Q: What does r2SCAN+SOC give for the neutral point defect Vac_P (site 2 of 2) in Ta5As2P3 [No. 187] (periodic cell with 30 atoms)?
A: The mean density of states in a window of roughly ±0.4 eV centred on EF is 0.285 states/eV per atom.

Q: What does HISS give for Bi substituting for As in Cu3AsSe4 [I-42m] (1 in 4)?
A: The mean density of states in a window of roughly ±0.4 eV centred on EF is 0.036 states/eV per atom.

Q: What does LDA give for VMoMnFeAl [No. 160] (remark: doubtful: it includes the strain energy of another functional's geometry)?
A: The formation energy from the elements is -0.29 eV per atom.

Task: estimate the r2SCAN+D3(BJ) result for a (110) slab of Hf4TiN5 [No. 87] (14.9 Å thick).
Answer: calculated energy gap 0.00 eV

Q: What does r2SCAN+SOC give for a (010) slab of TiPtSi2 [No. 31] (11.1 Å thick)?
A: The workfunction is 3.97 eV.

Q: What does HSE06 give for a (110) slab of Li2CaI4 [No. 12] (13.0 Å thick)?
A: The γ_surf is 0.16 J/m^2.

Q: What does r2SCAN give for the neutral point defect Vac_Ir in SrIr4Zn8 [No. 12] (26-atom host supercell, chemical potentials taken from the elemental phases)?
A: The formation enthalpy is 1.55 eV.

Q: What does r2SCAN give for Co3Pd [No. 139]?
A: The mean density of states in a window of roughly ±0.4 eV centred on EF is 0.778 states/eV per atom, the spin polarization around the Fermi energy is -68.35 % and the highest spin magnetic moment among all atomic sites is 2.085 Bohr magnetons.

Task: estimate the r2SCAN result for the neutral point defect Pd_Ge in Sr2Pd3Ge [No. 166] (24-atom host supercell, chemical potentials taken from the elemental phases).
Answer: formation enthalpy 0.01 eV

Q: What does r2SCAN give for Lu substituting for Sc (next to 8 Sc and 4 Zr) in MgSc4Zr [P4/mmm] (1 in 16)?
A: The mean density of states in a window of roughly ±0.4 eV centred on EF is 1.359 states/eV per atom.

Q: What does SG4 give for the (11-20) surface of Li2SrSe2 [P-3m1] (10.7 Å film)?
A: The calculated energy gap is 2.72 eV.

Task: estimate the HSE06 result for a (10-10) slab of Pt3Cu [No. 166] (4.7 Å thick).
Answer: workfunction 5.65 eV

Q: What does r2SCAN give for K2NaCdF6 [No. 87]?
A: The unit-cell parameter a is 5.984 angstrom and the c-axis length is 8.732 angstrom.

Q: What does optB88-vdW give for W substituting for Ge in thortveitite-type Sc2Ge2O7 [C2/m] (1 in 6)?
A: The net μ_spin per cell is 2 Bohr magnetons and the highest spin magnetic moment among all atomic sites is 1.269 Bohr magnetons.

Task: estimate the HISS result for a (001) slab of SrHN [No. 63] (10.8 Å thick).
Answer: calculated energy gap 2.61 eV

Q: What does TASK give for the point defect Pt_Cu in Ba2CuO3 [No. 71] (sublattice concentration 1/5)?
A: The mean density of states in a window of roughly ±0.4 eV centred on EF is 0.130 states/eV per atom.

Q: What does r2SCAN give for a neutral O interstitial in Cd4Zn2S3Te3 [P3m1] (36-atom cell, from the pure elements)?
A: The formation enthalpy is -0.14 eV.

Q: What does r2SCAN give for the neutral point defect Se_Ga in In2GaTe2Se [No. 107] (periodic cell with 30 atoms)?
A: The average nearest-neighbor outward relaxation at the defect site is 0.076 angstrom and the largest displacement magnitude among host-lattice atoms is 0.255 angstrom.

Q: What does r2SCAN give for the (11-20) surface of Cs2KI3 [P-3m1] (5.2 Å film)?
A: The electron affinity is 1.15 eV.

Task: estimate the HSE06 result for a (11-20) slab of Au2CuSn3 [No. 182] (3.7 Å thick).
Answer: mean density of states in a window of roughly ±0.2 eV centred on EF 0.353 states/eV per atom

Task: estimate the HSE06 result for the point defect Ga_Si (site 3 of 4) in SiO2 [No. 14] (sublattice concentration 1/16) (remark: doubtful: the cell isn't fully relaxed).
Answer: calculated largest energy gap near the Fermi level 5.303 eV, calculated energy separation between the highest filled and lowest empty states 1.933 eV, net μ_spin per cell 1 Bohr magnetons and highest spin magnetic moment among all atomic sites 0.407 Bohr magnetons
As measured, undoped SiO2 (quartz, P3121) has a band gap of 9.0 eV (approximate).

Task: estimate the r2SCAN+SOC result for CuGaOS [No. 14].
Answer: calculated energy gap 0.23 eV

Q: What does SOGGA give for a (110) slab of Ru3RhAl4 [No. 123] (8.4 Å thick)?
A: The workfunction is 4.77 eV.

Q: What does r2SCAN give for BaCaPb4 [Pnma]?
A: The density is 8.207 g cm⁻³, the mean NN distance is 3.220 angstrom, the unit-cell parameter a is 9.519 angstrom, the b lattice parameter is 7.253 angstrom, the c-axis length is 11.80 angstrom and the average distance from Ba to its 9 nearest neighbors is 3.636 angstrom.

Q: What does r2SCAN give for the neutral point defect Vac_Zn in Mg3La4Zn [No. 123] (periodic cell with 32 atoms)?
A: The average nearest-neighbor outward relaxation at the defect site is -0.050 angstrom and the largest displacement magnitude among host-lattice atoms is 0.129 angstrom.

Task: estimate the r2SCAN+D3(BJ) result for a (100) slab of Mg5Sb [No. 65] (6.6 Å thick).
Answer: workfunction 3.80 eV

Q: What does r2SCAN give for Sn substituting for Al (6-fold site) in La3NiAl5 [P-62m] (20% Sn)?
A: The unit-cell parameter a is 7.299 angstrom, the c-axis length is 4.535 angstrom, the average distance from the impurity site to the 6 nearest atoms is 2.971 angstrom and the atomic volume change ΔΩ/Ω0 is 3.041 %.

Task: estimate the LDA result for Ru4CoAl5 [No. 123] (remark: doubtful: it includes the strain energy of another functional's geometry).
Answer: formation energy from the elements -0.63 eV per atom

Task: estimate the PBEsol result for a (11-20) slab of SrCaNI [No. 166] (3.9 Å thick).
Answer: ionization potential 3.15 eV

Q: What does r2SCAN give for VWAs8 [No. 5]?
A: The average distance from W to its 6 nearest neighbors is 2.532 angstrom and the average distance from V to its 6 nearest neighbors is 2.492 angstrom.

Q: What does PET-MAD-S 1.6 (machine-learned potential) give for B4AlSbP2As2 [Imm2]?
A: The volume per atom is 15.1 Å³/atom.

Task: estimate the r2SCAN+SOC result for Cr3Si-type Nb3Si.
Answer: mean density of states in a window of roughly ±0.4 eV centred on EF 1.023 states/eV per atom